Q: What does r²SCAN give for an O atom (bonded to 2 In and 1 Zn; 2.81 Å from the defect) at an O vacancy (charge +2; the missing O was bonded to 3 In and 1 Zn; nearest metals In at 2.4 Å, In at 2.6 Å, Zn at 2.8 Å, In at 3.2 Å and Zn at 3.3 Å) in amorphous InGaZnO4 of low density (5.24 g/cm³) (remark: such values missed their lab check; a learned potential made the glass; includes a lasting rearrangement of the glass)?
A: The C_Q(¹⁷O) is 5.07 MHz and the quadrupole asymmetry parameter η is 0.58.

Task: estimate the r2SCAN with semicore states result for an O atom (bonded to 2 In and 1 Ga at 1.83 to 2.14 Å) in amorphous indium gallium zinc oxide with an atomic ratio of In:Ga:Zn = 3:2:1 (quenched structure 1, no defects) (remark: such values missed their lab check; a learned potential made the glass).
Answer: C_Q(¹⁷O) 4.86 MHz

Task: estimate the LAK on r2SCAN geometries result for an O atom (bonded to 1 In, 1 Ga and 1 Zn; 3.78 Å from the defect) at interstitial H (charge +1; as a hydroxyl; nearest metals In at 2.4 Å, In at 2.5 Å, Ga at 2.6 Å, In at 2.8 Å and In at 3.0 Å) in amorphous indium gallium zinc oxide with an atomic ratio of In:Ga:Zn = 2:1:1 (remark: such values missed their lab check; a learned potential made the glass).
Answer: C_Q(¹⁷O) 4.90 MHz

Task: estimate the HSE06 on r2SCAN geometries result for an O atom (bonded to 1 In and 2 Ga; 3.81 Å from the defect) at interstitial H (charge +1; as a hydroxyl; nearest metals Zn at 2.5 Å, Zn at 2.5 Å, Zn at 2.5 Å, Ga at 3.2 Å and Ga at 3.2 Å) in amorphous indium gallium zinc oxide with an atomic ratio of In:Ga:Zn = 1:2:1 (remark: such values missed their lab check; a learned potential made the glass).
Answer: C_Q(¹⁷O) 5.78 MHz

Q: What does r2SCAN with semicore states give for an O atom (bonded to 3 In at 2.09 to 2.13 Å) in amorphous oxide of In and Ga in the atomic ratio 1:1 (quenched structure 3, no defects) (remark: such values missed their lab check; a learned potential made the glass)?
A: The C_Q(¹⁷O) is 4.18 MHz.

Q: What does r2SCAN with semicore states give for an O atom (bonded to 2 In and 1 Ga at 1.81 to 2.14 Å) in amorphous indium gallium zinc oxide with an atomic ratio of In:Ga:Zn = 3:1:1 (quenched structure 2, no defects) (remark: such values missed their lab check; a learned potential made the glass)?
A: The C_Q(¹⁷O) is 3.37 MHz.

Task: estimate the r²SCAN result for an O atom (bonded to 2 Ga and 1 Zn; 2.91 Å from the defect) at an O vacancy holding one H (charge -1; as H on metal; the missing O was bonded to 2 Ga and 2 Zn; nearest metals Ga at 1.8 Å, Zn at 2.6 Å, Zn at 2.8 Å, Zn at 3.3 Å and Zn at 3.4 Å) in amorphous Ga-Zn oxide (Ga:Zn = 1:2) (remark: such values missed their lab check; a learned potential made the glass; metals trap two of the electrons, and in HSE06 such forms are almost never as stable as charge +1; includes a lasting rearrangement of the glass).
Answer: C_Q(¹⁷O) 4.51 MHz and quadrupole asymmetry parameter η 0.17

Task: estimate the HSE06 on r2SCAN geometries result for an O atom (bonded to 2 In and 2 Zn; 2.87 Å from the defect) at an O vacancy (charge 0; the missing O was bonded to 3 In and 1 Zn; nearest metals Zn at 1.9 Å, In at 2.1 Å, In at 2.2 Å, In at 2.7 Å and Zn at 3.3 Å) in amorphous oxide of In and Zn in the atomic ratio 1:1 (remark: such values missed their lab check; a learned potential made the glass; the structure isn't a minimum in HSE06; it may ionize in a larger cell).
Answer: C_Q(¹⁷O) 1.07 MHz

Q: What does LAK on r2SCAN geometries give for an O atom (bonded to 1 In and 3 Zn; 2.82 Å from the defect) at interstitial H (charge +1; as a hydroxyl; nearest metals Zn at 2.3 Å, Zn at 2.3 Å, Zn at 2.5 Å, Zn at 2.5 Å and In at 2.6 Å) in amorphous In-Zn oxide (In:Zn = 1:3) (remark: such values missed their lab check; a learned potential made the glass)?
A: The C_Q(¹⁷O) is -1.17 MHz.

Task: estimate the r²SCAN result for an O atom (bonded to 2 In and 1 Ga; 3.18 Å from the defect) at an O vacancy (charge +2; the missing O was bonded to 2 In and 1 Ga; nearest metals In at 2.3 Å, In at 2.4 Å, Ga at 2.6 Å, Zn at 3.4 Å and Ga at 3.5 Å) in amorphous indium gallium zinc oxide with an atomic ratio of In:Ga:Zn = 3:1:2 (remark: such values missed their lab check; a learned potential made the glass).
Answer: C_Q(¹⁷O) 5.10 MHz and quadrupole asymmetry parameter η 0.34

Task: estimate the r2SCAN with semicore states result for an O atom (bonded to 4 In at 2.06 to 2.32 Å) in amorphous oxide of In and Ga in the atomic ratio 3:1 (quenched structure 2, no defects) (remark: such values missed their lab check; a learned potential made the glass).
Answer: C_Q(¹⁷O) 1.70 MHz